With DFT-PBEsol, we obtain for orthorhombic LaAuIn (space group Pnma, No. 62) (remark: without LO-TO splitting) a highest zone-center phonon frequency of 164 cm⁻¹.

With DFT-PBEsol, we obtain for the neutral point defect Si_V in tetragonal V2MoSi (space group P42/mmc, No. 131) (32-atom cell, from the pure elements) a formation energy of 0.87 eV.

With r²SCAN+D3(BJ), we obtain for a (100) slab of tetragonal NaAlSi (space group P4/nmm, No. 129) (10.3 Å film) a work function of 3.56 eV.

Calculations on a neutral Li-on-Si antisite in LiScNiSi (space group F-43m) (32-atom cell) with vdW-DF2 (remark: doubtful: the moment doesn't fit the electron count, so bands are partly filled on this k-mesh) yield a net spin moment of the cell of 0.881 μB and a largest spin moment on one atom of 0.080 μB.

Calculations on orthorhombic CsNa2H2F (space group Immm, No. 71) with MS1 yield a mean electron effective mass of 0.56 electron masses.

Calculations on a (100) slab of tetragonal TaWAu (space group P4/nmm, No. 129) (6.6 Å film) with hybrid DFT (HSE06) (remark: doubtful: it includes the strain energy of another functional's geometry) yield a surface energy of 2.69 J/m².

With hybrid DFT (HSE06), we obtain for a (11-20) slab of hexagonal ScAuSi (space group P-6m2, No. 187) (6.3 Å film) (remark: doubtful: it includes the strain energy of another functional's geometry) a surface energy of 1.58 J/m².

Calculations on B4As3P (space group P-43m) with GFN1-xTB (tight binding) yield a mean electron effective mass of 0.36 electron masses.

With DFT (r2SCAN), we obtain for NiCu (space group P63/mmc) a density of states within about 0.4 eV of the Fermi level of 1.065 states/eV per atom.

Calculations on the point defect Ga_In in chalcopyrite CuInTe2 (1 in 8) with DFT (r2SCAN) yield a lattice constant a of 6.212 Å, a lattice constant c of 12.42 Å, a mean distance from the doped site to its 4 nearest neighbours of 2.681 Å and a change in volume per atom of -1.235 %.

With DFT (r2SCAN), we obtain for the (11-20) surface of PbCdSTe (space group R3m) (6.3 Å film) an electron affinity of 3.06 eV.

With vdW-DF3-opt1, we obtain for monoclinic Ca2Nb2O7 (space group C2/m, No. 12) (remark: doubtful) a hole mass (harmonic mean over directions) of 1.833 m_e.

Calculations on a (001) thin film of Fe2Pt (about 11 Å thick, with Cu for the outermost Fe) with DFT-PBEsol yield a net magnetic moment of 1.55 μB per atom.

Calculations on the point defect Ga_Al in orthorhombic YPd5Al2 (space group Fmmm, No. 69) (1 in 8) with r²SCAN+rVV10 yield a substitution energy of 0.60 eV.

Calculations on the neutral point defect Au_Mg in cubic Mg3AuN (space group Pm-3m, No. 221) (40-atom cell, from the pure elements) with hybrid DFT (HSE06) (remark: doubtful: it includes the strain energy of another functional's geometry) yield a formation energy of 1.49 eV.

Calculations on triclinic Ba2PN3 (space group P-1, No. 2) with DFT (r2SCAN) yield a formation energy of -1.11 eV per atom.

Calculations on a neutral Ag vacancy (site 4 of 4) in Ag7Cu (space group P-1) (24-atom cell, Cu-rich) with PET-OMat-S (machine-learned potential) yield a formation energy of 0.78 eV.

Calculations on trigonal LiLuSTe (space group P3m1, No. 156) with hybrid DFT (HSE06) yield a computed band gap of 2.49 eV.

With hybrid DFT (HSE06), we obtain for the neutral point defect v_Mg (site 2 of 2) in rhombohedral Mg2PbMnO6 (space group R3, No. 146) (40-atom cell) a computed widest gap near the Fermi level of 1.560 eV, a computed gap between filled and empty levels of 0.278 eV, a net spin moment of the cell of 10 μB and a largest spin moment on one atom of 2.789 μB.

Calculations on Ti6Nb3Fe2Co (space group Cmmm) with AM05 yield a net magnetic moment of 0.03 μB per atom.

With r²SCAN+D3(BJ), we obtain for a sheet of SiTe (space group Cmc21) (1 layer) a cleavage energy of 0.31 J/m².

Calculations on Ca substituting for Ba (6-fold site) in Ba3V2O8 (space group R-3m) (8.33% Ca) with hybrid DFT (HSE06) yield a lattice constant a of 5.797 Å, a lattice constant c of 21.04 Å, a mean distance from the doped site to its 6 nearest neighbours of 2.520 Å and a change in volume per atom of -1.332 %.

With DFT (LDA), we obtain for a sheet of ScAgP2Se6 (space group P-31c) (2 layers) a computed smallest direct gap of 1.634 eV.

Calculations on the point defect Ce_Y in scheelite-type YVO4 (12.5% Ce) with hybrid DFT (HSE06) yield a computed widest gap near the Fermi level of 2.971 eV, a computed gap between filled and empty levels of 1.313 eV, a net spin moment of the cell of 1 μB and a largest spin moment on one atom of 0.952 μB. Experimentally, undoped YVO4 (I41/amd) has an optical gap of 4.0 eV (absorption edge, approximate).

Calculations on Cd substituting for Sb (4-fold site) in Sr2Pd4PSb3 (space group P-4m2) (1 in 12) with r²SCAN+SOC (remark: doubtful: it includes the strain energy of another functional's geometry) yield a substitution energy of 0.61 eV.

With hybrid DFT (HSE06), we obtain for a (11-20) slab of trigonal Th2N2S (space group P-3m1, No. 164) (12.0 Å film) an ionization potential of 4.16 eV.

Calculations on Co2ZrTi2Ge4 (space group C2/m) with hybrid DFT (HSE06) (remark: doubtful: it includes the strain energy of another functional's geometry) yield a formation energy of -0.45 eV per atom.

With hybrid DFT (HSE06), we obtain for the point defect Na_Li in rhombohedral LiFeTi2O6 (space group R3, No. 146) (1 in 4) (remark: not the ground state) a computed widest gap near the Fermi level of 3.683 eV, a computed gap between filled and empty levels of 3.683 eV, a net spin moment of the cell of 20 μB and a largest spin moment on one atom of 4.164 μB.

With SOGGA11-X, we obtain for the point defect Nb_Ti in monoclinic K2TiBr4I2 (space group C2/m, No. 12) (1 in 4) (remark: doubtful) a computed widest gap near the Fermi level of 3.623 eV.

Calculations on monoclinic In2Ga5GeP2Sb6 (space group Cm, No. 8) (middle pair) with DFT (r2SCAN) yield a density of states within about 0.4 eV of the Fermi level of 0.065 states/eV per atom and an interaction energy of the pair (negative for attraction) of -0.324 eV.

With optB88-vdW, we obtain for the point defect Cl_S in a sheet of Ta2S (1 in 8) (remark: doubtful) a work function of 4.76 eV.

Calculations on a (110) slab of orthorhombic BaSrAl2 (space group Cmcm, No. 63) (13.1 Å film) with DFT (r2SCAN) yield a work function of 2.70 eV.